Calculations on Ta incorporated on the Al sublattice in w-AlN (total magnetic moment 2 μB for q = 0 and 3 μB for q = -1) with r2SCAN meta-GGA (remark: the carrier changes its orbital on the way; such barriers missed their lab check, and real ones can be far lower) yield a ΔEb for electron capture, q = 0 (classical, from potential energy curves along the configuration coordinate) of 0.16 eV and a Marcus barrier for conduction-band electron capture by the 0 charge state of 0.12 eV.